Computed values

the reaction ZrCpCl3* + AlI3* → ZrCpCl2* + AlClI3* on Al-terminated D023-ZrAl3(110) / rev-vdW-DF2 (remark: this method puts whole depositions too far uphill) / reaction energy E_rxn, non-interacting separate adsorbates 0.61 eV
ordered ZnSe₀.₂₅S₀.₇₅ (space group P4̄3m), Be-on-Zn substitution, an ordered alloy, with the pure elements as reservoirs / HSE06 (remark: not checked against measurements) / formation energy with the Fermi level at midgap -0.23 eV / most stable charge state with the Fermi level at midgap 0.00 e / defect formation energy ΔHD,q (q = 0, EF = EV) -0.23 eV
monoanion [Mg(C₂H₅O₇P₂)(H₂O)₄]⁻ in water solution, octahedral, singlet, ligand bound by 2 phosphoryl O, protonated at alcohol O and phosphoryl O; ligand, in any protonation state: 1-hydroxyethane-1,1-diphosphonate / B3LYP-D4/C-PCM with no outer waters / shortest Mg–phosphoryl O bond distance 2.028 Å / longest Mg–O(phosphoryl) bond length 2.068 Å / shortest Mg–O(water) distance 2.105 Å / longest Mg–O(H2O) bond 2.125 Å
Al3 Ta1 (space group I4/mmm), D022 structure, in tension along [101], other stresses relaxed / r²SCAN / E (small strain) 278 GPa
Mo(CO)₆ on free-standing monolayer MoS₂ with 1/16 of the top-layer S atoms removed, coverage 0.72 per nm², intact / rev-vdW-DF2//r2SCAN+rVV10 (remark: not checked against measurements; at best metastable, as a reacted form is lower in r2SCAN+rVV10) / adsorption energy E_ads (negative = exothermic) -0.40 eV
alpha-quartz GeO₂, Y-on-Ge substitution, charge 0, spin 1/2, about C1 symmetry, nucleus: O with 1 Ge at 1.81 Å and 1 Y at 2.48 Å, with the most spin / r2SCAN on HSE06 geometries (remark: a lower, rearranged state exists; in a test radical the isotropic part was over 25% off the all-electron value) / isotropic hyperfine parameter a for ¹⁷O -95.0 MHz / ¹⁷O anisotropic hfi parameter (A∥ − a)/2 -126 MHz
Si₂₂C₂₂O₃₃H₆₆ model of organosilicate glass (SiCOH) with a methyl-to-silicon ratio of 1, reaction Si-O + H2S → Si-SH + H-O of one molecule with one Si-O bond, at one 1.64 Å bond picked for a low transition state, with the attacked Si bonded to 3 O and 1 C, and the leaving O to 2 Si at an angle of 127° to the bond / rev-vdW-DF2 on r2SCAN+rVV10 geometries (remark: the same calculation in r2SCAN+rVV10 missed its lab check on reaction energies; the glass is a bond-switching model) / reaction energy relative to the gas-phase molecule and the pristine glass (negative = exothermic) 0.50 eV
cerium-doped, cation-deficient Zn₀.₆₇Mg₀.₃₃O, hexagonal BN-like polymorph with planarity enforced, 4.17% dopant and 4.17% compensating vacancies on cation sites, stress-free, one quasi-random Zn28Mg16Ce2O48 cell / r2SCAN+rVV10 / ECN(O) 4.4 / average first-shell bond length of O 2.033 Å